Calculated properties

With HSE06-D3(BJ)//r²SCAN+rVV10, we obtain for the reaction Ti* + 4 F* + 3 HNMe2(g) → Ti vacancy + TiF(NMe2)3(g) + 3 HF(g) at a top Ti atom (originally bonded to 4 O and 2 F) on anatase TiO2(101) fluorinated to 10.3 F per nm² (surface unit cell of 1.16 nm²) (remark: r2SCAN+rVV10 missed its lab check on which materials etch) an overall energy of reaction per atom etched of 6.29 eV.

Calculations on the reaction Sn* + 4 F* + 2 Hdmae(g) → Sn vacancy + SnF2(dmae)2(g) + 2 HF(g) (dmae = 2-dimethylaminoethoxide) at a top Sn atom (originally bonded to 5 O and 1 F) on rutile-structured SnO2(110) after surface fluorination to 9.3 F/nm² (surface unit cell of 1.29 nm²) with RPBE//r²SCAN+rVV10 (remark: r2SCAN+rVV10 missed its lab check on which materials etch; sensitive to the slab's thickness) yield an overall energy of reaction per atom etched of 2.47 eV.

Calculations on the reaction Pb* + 2 F* + Ga(NMe2)3(g) → Pb vacancy + PbF(NMe2)(g) + GaF(NMe2)2(g) at a top Pb atom (originally bonded to 7 F) on β-PbF2(111) (1.35 nm² cell) with HSE06-D3(BJ)//r²SCAN+rVV10 (remark: r2SCAN+rVV10 missed its lab check on which materials etch; may include a rearrangement of the surface; the vacancy's form may be peculiar to r2SCAN+rVV10) yield an overall energy of reaction per atom etched of 3.18 eV.

With HSE06-D3(BJ)//r²SCAN+rVV10, we obtain for the etch reaction AlF3(s) + Htfac(g) → AlF2(tfac)(g) + HF(g) (tfac = trifluoroacetylacetonate) of crystalline AlF3 (R-3c) (remark: only r2SCAN+rVV10 has a lab check's verdict) an overall energy of reaction per atom etched of 2.10 eV.